Computed values

With HSE06 (partly with r2SCAN force constants) + T-matrix and Boltzmann transport, we obtain for As on N's site in beta-Si3N4 in P63/m (6h N site, charge +2, As relaxed off the site, like an interstitial beside a vacancy, no free-carrier scattering, 1e20 defects/cm³, averaged over directions) (remark: the same calculation in r2SCAN missed its lab check on dopants that give free carriers; the defect's scattering is probably a little low; this method makes the pure crystal's conductivity far too high) a phonon thermal conductivity k_ph at 300 K for a Casimir length of 20 nm of 15.4 W/(m K), a phonon thermal conductivity k_ph at 300 K for a Casimir length of 100 nm of 25.5 W/(m K) and a phonon thermal conductivity k_ph at 300 K for a Casimir length of 1000 nm of 37.4 W/(m K).

With ωB97M-V/C-PCM//B3LYP-D4 with no outer waters, we obtain for the aqueous equilibrium [MoOF(OH)2(H2O)2] + HF ⇌ [MoOF2(OH)(H2O)2] + H2O (remark: not checked against measurements, and ωB97M-V/SMD's mean absolute error on binding constants is 8.1 log units; a structure keeps a stray imaginary mode) a log K_eq at 25 °C of 4.9.